{"compound": "CH2OH(a) → CH2(a) + OH(a) on the ruthenium (10-11) surface", "method": "harmonic transition-state theory on optB88-vdW//rev-vdW-DF2", "remark": "the same calculation in rev-vdW-DF2 missed its lab check on barriers", "log10 of the forward rate constant in s⁻¹ (200 °C)": 9.0, "log10 of the forward rate constant in s⁻¹ (300 °C)": 9.7, "log10 of the forward rate constant in s⁻¹ (400 °C)": 10.2, "log10 of the backward rate constant in s⁻¹ (300 °C, per site at unit coverages)": -1.3}